Formula & Symmetry & Case & Method & Remark & Result \\
\hline
ordered Hf0.5Zr0.5O2 & No. 7 & Al_Hf defect, spin magnetic moments of 1 and 0 μB in charge states 0 and -1, respectively & DFT-HSE06 & the same atoms are lower as another defect & mass-weighted structural difference ΔQ = (Σ m_i ΔR_i²)^½ between charge states 0 and -1 3.14 amu^½ Å; maximum atomic displacement between charge states 0 and -1 0.21 Å \\
a-In-Zn-O (cation ratio In:Zn = 1:3) & - & Zn atom (neighbours O at 1.97, 1.99 and 2.03 Å; H at 1.59 Å; nearest metal Zn at 2.75 Å; 1.59 Å from the defect) at an O vacancy with one H 3.9 Å away (charge -1; as H on metal; the missing O was bonded to 1 In and 3 Zn; the metals nearest to the vacant site are Zn at 1.5 Å, Zn at 1.7 Å, Zn at 1.8 Å, Zn at 2.6 Å and Zn at 2.9 Å) & r2SCAN ΔSCF & not checked against measurements; a learned potential made the glass; metals trap two of the electrons, and in HSE06 such forms are almost never as stable as charge +1; without the cell's charged background, about 0.2 eV higher per unit of positive charge & Zn 2p chemical shift in binding energy, referenced to the average of all Zn sites in the defect-free film -0.11 eV \\
fivefold-coordinated site on ScF3(100) & - & ligand transfer F* + GeCl4 → Cl* + GeFCl3, which hands Cl to a top Sc atom (originally bonded to 5 F), 1.62 nm² surface cell & r2SCAN+rVV10 & not checked against measurements & initial-state adsorption energy E_ads (negative values indicate binding) -0.85 eV; E_rxn, isolated reactants to isolated products 0.12 eV; ΔE from separated reactants to adsorbed products, prior to desorption -0.52 eV; product desorption energy 0.64 eV \\
(001)-oriented polar orthorhombic Hf0.5Zr0.5O2 film (space group Pca2_1) between two short-circuited RuAl(110) electrodes & - & 8 cation planes thick, ordered alloy, CsCl-type RuAl strained to fit the film, abrupt single-domain model, polarization counted from cubic fluorite, with 1/2 O added and 1/2 H added for each outermost cation at its top interface, at the top electrode & PBEsol on r2SCAN+rVV10 geometries & the same calculation in r2SCAN+rVV10 missed its lab check; includes any change in the interface's bonding & n-type Schottky barrier for P away from the electrode relative to P toward it -0.25 eV \\
reactant complex of the gas-phase reaction MoO2(acac)2 + cyclo[NHSiH2NHSiH2] → MoO(cyclo[NSiH2NHSiH2])(acac)2(OH) & - & singlet; second reactant: a molecular model of a silazane ring of two Si; surface modeled: silicon nitride; acac: acetylacetonate & ωB97X-D3(BJ) & - & Hirshfeld charge of the first reactant fragment 0.10 e \\
zircon-type HfSiO4 & - & Y_Hf-N_O complex, charge 0, spin 1, about Cs symmetry, nucleus: O with 1 Si at 1.62 Å, 1 Hf at 2.18 Å and 1 Y at 2.25 Å, 2.67 Å from the atom with the most spin & DD-PBE0 on HSE06 geometries & - & isotropic part of the ¹⁷O hyperfine tensor -4.68 MHz; anisotropic ¹⁷O hyperfine coupling constant b (A∥ = a + 2b) -1.53 MHz; ¹⁷O quadrupolar coupling constant C_Q -3.04 MHz; N↑ − N↓ in the atom's Voronoi cell 0.018 electrons \\
wurtzite GaN & No. 186 & H_i-P_N complex, total magnetization (μB): 1 for q = 0, 0 for q = -1, metastable minimum for q = 0 & DFT-HSE06 & one charge is never the lowest (negative U); such barriers missed their lab check, and real ones can be far lower & classical barrier for electron capture at charge state 0 (configuration-coordinate diagram) 0.06 eV; Marcus barrier height for electron trapping at the defect with charge 0 0.15 eV \\
Na interstitial in a-Zr41Si11N48 & - & relaxed from the largest voids, site-averaged & PBEsol on r2SCAN geometries & the same calculation in r2SCAN missed its lab check; a learned potential made the glass; other atoms move most in some hops; single hops understate the barrier to diffusion & energy barrier of the most facile single hop 1.59 eV; transition-state solution energy for the easiest hop, relative to bulk sodium 1.79 eV \\
Al2O3 on InGaZnO4 (both amorphous) & - & In atom (bonded to 5 O at 2.11 to 2.47 Å and 1 N at 2.17 Å; bonded to the added N; 0.6 Å into the amorphous Al2O3 from the interface) at an O vacancy with added N (charge +4; spin moment 1 μB; 1.5 Å into the amorphous Al2O3 from the interface) in a stack & r2SCAN ΔSCF on HSE06 geometries & atoms' shifts narrowly missed their lab check; one small model of the interface; the mean of any spin-split line; includes a wider rearrangement of the stack; an unsure alignment; atoms move off their sites; the band offset between the layers probably has the wrong sign & In 3d binding energy shift relative to the average inside the defect-free amorphous InGaZnO4 0.78 eV \\
oxidative addition reaction Rh(Me-amd)(CO)2(g) + CH4(g) → RhH(Me-amd)(CH3)(CO)2(g) & - & Me-amd: N,N'-dimethylacetamidinate & ωB97X-D3(BJ) & - & C–H distance in the product (broken bond) 2.49 Å; Mayer bond order (MBO) of the cleaved C–H bond in the product 0.04; new Rh–C bond length in the product 2.08 Å; Rh-C Mayer BO (bond formed, product) 0.92; new Rh–H bond length in the product 1.55 Å; Rh-H Mayer BO (bond formed, product) 0.87 \\
hexagonal La2O3 & - & Hf_La-F_O complex, lowest-energy configuration for each charge state & DFT-r2SCAN & not checked against measurements & defect relaxation volume in charge state +2 at E_F = E_VBM -5.8 Å³; V_rel (q = +2, E_F = CBM) -5.2 Å³; gradient of formation energy against tensile biaxial strain, (001) plane, charge +2, p-type limit (E_F at VBM) 124 meV/%; strain derivative of the defect formation energy for uniaxial stress along [100] (tensile strain positive), charge state +2, E_F at the VBM, minimum over defect orientations 6 meV/%; max. dE_f/dε over orientations (uniaxial stress ∥ [100], tensile ε > 0, q = +2, E_F = E_VBM) 60 meV/% \\
the reaction Rh(hfac)(CO)* → Rh(hfac)* + CO* on Rh(100) & - & hfac: hexafluoroacetylacetonate & harmonic transition-state theory on r2SCAN+rVV10//rev-vdW-DF2 & the same calculation in rev-vdW-DF2 missed its lab check on barriers; a bond is so stretched that an adsorbate may be little more than its pieces & base-10 logarithm of the per-site reverse rate constant in s⁻¹ at 300 °C and unit coverages 11.2 \\
amorphous indium gallium zinc oxide with an atomic ratio of In:Ga:Zn = 2:3:1 & - & O atom (bonded to 3 In and 1 Zn; 3.06 Å from the defect) at an O vacancy holding one H (charge -1; as H on metal; the missing O was bonded to 1 In and 2 Ga; nearest metals In at 1.8 Å, Ga at 1.8 Å, Ga at 2.4 Å, Zn at 2.8 Å and In at 2.9 Å) & HSE06 on r2SCAN geometries & such values missed their lab check; a learned potential made the glass; metals trap two of the electrons, and in HSE06 such forms are almost never as stable as charge +1 & ¹⁷O quadrupolar coupling constant C_Q -1.61 MHz \\
a bilayer of BiTeI (Te-Bi-I from the bottom) on BiTeI (I-Bi-Te from the bottom) sliding from AcB CaB to AcB AbC stacking & - & sites lettered from the bottom, anions in capitals & optB86b-vdW & the same calculation in r2SCAN+rVV10 missed its lab check; sensitive to the choice of valence shells & shear domain wall width (Frenkel-Kontorova model) 2.32 nm \\
a-In-Zn-O (cation ratio In:Zn = 1:1) & - & O atom (bonded to 2 In and 2 Zn at 1.95 to 2.21 Å), defect-free, melt-quenched sample 7 & LAK on r2SCAN geometries & such values missed their lab check; a learned potential made the glass & ¹⁷O quadrupolar coupling constant C_Q 2.87 MHz \\
H-terminated Si(100)-(2×1) (one H per dimer atom) & - & surface Si atom (bonded to 3 Si, and to Co of the adsorbate; level with the adsorbate-free surface's top heavy atom) beside the adsorbed product of the step Si-H* + CoCp(CO)2 → Si-Co(CO)2* + CpH, θ = 0.85 nm⁻² & r2SCAN ΔSCF on r2SCAN+rVV10 geometries & its lab check passed, but had no case like this; the product may have lower forms & E_B(Si 2p3/2) (adsorbate-free surface E_vac = 0, calibrated to one experimental line) 104.06 eV; Si 2p3/2 relative binding energy (substrate line set to zero) 0.21 eV; initial-state contribution to the Si 2p3/2 core-level shift relative to the substrate peak 0.33 eV; final-state contribution to the Si 2p3/2 core-level shift relative to the substrate peak -0.12 eV \\
wet-etch step in which HF in water breaks the Zr-O bond of the ZrO2 cluster model Zr(OH)3-OZr(OH)3 & - & 2 additional explicit waters, etchant concentration 1 mol/L, via initial coordination of the entering group to the metal & ωB97M-V/SMD//B3LYP-D4 & this method missed its lab check; includes the metal's uptake of water; the metal may hold too few waters; forms with a further bridge, which can be much lower, were left out & ΔE_elec of the reactant complex vs. separated reactants -111.6 kJ/mol; electronic energy of the first transition state (Zr-F bond formation) relative to the separated reactants -96.9 kJ/mol; electronic energy ΔE of intermediate 1 (bond unbroken, new ligand other than H₂O on the metal centre) with respect to the free reactants -173.7 kJ/mol; TS2 electronic energy (H transfer, vs. free reactants) -110.0 kJ/mol; ΔE_el of INT2 vs. separated reactants (scissile bond intact, new non-aqua ligand on the metal) -176.0 kJ/mol; electronic energy of the third transition state (Zr–O bond breaking) with respect to the separated reactants -125.2 kJ/mol \\
gaseous Sc(NH2)(OiPr)2 & - & name: amidodiisopropoxoscandium & binary-encounter-Bethe (BEB) theory on G0W0 levels//ωB97X-D3(BJ) & not checked against measurements & total electron-impact ionization cross section at the peak 28.3 Å²; energy of the electron-impact ionisation cross-section maximum 76 eV \\
amorphous In-Ga-Zn oxide (In:Ga:Zn = 1:3:6) & - & Ga atom (bonded to 5 O; to 4 O without the defect; 2.96 Å from the defect) at interstitial H (charge -1; as a hydroxyl; nearest metals Zn at 2.4 Å, Zn at 2.4 Å, Ga at 2.6 Å, In at 2.7 Å and Ga at 3.0 Å) & HSE06 on r2SCAN geometries & such values missed their lab check; a learned potential made the glass; metals trap two of the electrons, and in HSE06 such forms are almost never as stable as charge +1; includes a lasting rearrangement of the glass & ⁷¹Ga quadrupole coupling C_Q (eQV_zz/h) -21.7 MHz \\
regular O atom near the interface of SiO2 on Si(110) & - & 0.7 Å into the amorphous SiO2 from interface 1, total charge +1, reaction: H in a bond of the channel → H on the interface's O & r2SCAN + transition-state theory with a kT/h prefactor & one path at one site in one model; not checked against measurements & log10 of the backward rate constant in s⁻¹, including ZPE correction, at 125 °C -1.7; log10 of the backward rate constant in s⁻¹, including ZPE correction, at 400 °C 4.5 \\
luzonite Ga0.75Al0.25As & - & Ru_i defect, ordered structure, atoms exchanged with the bulk elements & rev-vdW-DF2 with HSE06 band edges & a lower state may be missing; not checked against measurements & E_form (E_F at midgap) 2.99 eV; energetically most favorable charge state, Fermi level halfway between VBM and CBM 0.00 e \\
isolated slab with 6 metal-atom layers built from bulk ferroelectric Pca21 ZrO2 in the (001) orientation & - & bulk P ∥ c, 1×2 cell, 3 × [F⁻(ads) on the +P face, substitutional F_O on the −P face] per 53 Å² cell & one-shot HSE06 on r2SCAN+rVV10 orbitals and geometries & not checked against measurements; includes the effect of the field from its faces' net charge; it may have no barrier to the lower form; rough, as the bare film leaves this phase; only metastable & reaction energy per pair of surface charges added to the bare film, consuming HF and releasing H2O (negative = favorable) -1.993 eV \\
wurtzite ZnO & - & Na_Zn-Al_Zn complex, charge 0, C1 symmetry, local vibrational mode: the highest of 7, mainly a stretch of O-Al & HSE06 at r2SCAN's lattice & its lab check passed, but had no case like this & harmonic vibrational frequency 769 cm⁻¹ \\
clean InAs(110) & - & neutral Sb atom on As's site, 1.57 nm² cell & HSE06-D3(BJ)//r2SCAN+rVV10 & r2SCAN+rVV10 missed its lab check & E_seg (layer 6 → top layer), negative if favorable -0.27 eV; segregation energy from the 6th to the 2nd atomic layer, negative if favorable -0.03 eV; E_seg(6→3), negative = favourable -0.07 eV; layer-6-to-layer-4 segregation energy, negative values favour segregation -0.01 eV \\